First-principles data

Within r2SCAN, an O vacancy near the interface of amorphous Al2O3 on β-Ga2O3(-201) (3.1 Å into the β-Ga2O3 from interface 2, at a site bonded to 3 Ga) (remark: one site in one model; the same calculation in HSE06 missed its lab check) is found to have a transition level above valence band of β-Ga2O3 (+2/0) of 2.38 eV.